{"compound": "thermal ALD of Co on Co(0001) from CoCp(CO)2, then (CH3)2NNH2", "system": "doses: 10 Pa for 2 s then 100 Pa for 10 s, with 5 s purges", "method": "a mean-field microkinetic model on r2SCAN+rVV10//rev-vdW-DF2 (worse than guessing on published processes)", "remark": "this model missed its lab check; the model has no sink for the precursor's carbon, so any that stays limits growth; saturation is unsure, as dense layers rebuild the surface; no growth of Co, with solid C favoured; that may be false, as this functional puts deposition too far uphill", "net growth per cycle (GPC) of Co at 100 °C [atoms/nm²]": 0.00, "net growth per cycle (GPC) of Co at 200 °C [atoms/nm²]": 0.00, "net growth per cycle (GPC) of Co at 300 °C [atoms/nm²]": 0.00, "net growth per cycle (GPC) of Co at 400 °C [atoms/nm²]": 0.00}
{"compound": "thermal ALD of CoSi2 on Co/Si-terminated CoSi2(110) from Co(EtCp)2, then Si2Cl6, then H2", "system": "doses: 10 Pa for 2 s then 100 Pa for 10 s then 100 Pa for 10 s, with 5 s purges", "method": "a mean-field microkinetic model on optB88-vdW//rev-vdW-DF2 (worse than guessing on published processes)", "remark": "this model missed its lab check; growth from the precursor alone may be false; the model has no sink for the precursor's carbon, so any that stays limits growth; no growth of CoSi2; that may be false, as this functional puts deposition too far uphill", "net growth per cycle (GPC) of Co at 100 °C [atoms/nm²]": 0.00, "net growth per cycle (GPC) of Si at 100 °C [atoms/nm²]": 0.00}